Simulation summary

one H2 molecule on free-standing monolayer 1H-MoS2 with two neighbouring S vacancies in the upper face, in its physisorption well on the upper side / HSE06-D3(BJ) on r²SCAN+rVV10 geometries (remark: the molecule can also react with the sheet) / calculated electronic bandgap at the Gamma point (periodic sheet, 79 atoms): 1.47 eV